crystal; symmetry; functional; remark; mixing enthalpy (reference states: Si and Ge, both in space group C2/m) [meV atom⁻¹]
ordered Si0.25Ge0.75; Cm; PW91; doubtful: it includes the strain energy of another functional's geometry; 7.531